Calculated properties

Q: What does r2SCAN-D4//ωB97X-D3(BJ) give for the gas-phase ion-pair dissociation e⁻ + SiF<sub>2</sub>ClBr → SiFClBr⁺ + F⁻ + e⁻ (remark: not checked against measurements)?
A: The thermochemical threshold energy at 0 K is 11.38 eV.

Q: What does ωB97M-V//ωB97X-D3(BJ) give for the gas-phase dipolar dissociation e⁻ + N<sub>2</sub>F<sub>4</sub> → NF<sub>2</sub>⁺ + NF<sub>2</sub>⁻ + e⁻ (parent molecule: tetrafluorohydrazine) (remark: not checked against measurements)?
A: The thermochemical threshold energy at 0 K is 11.26 eV.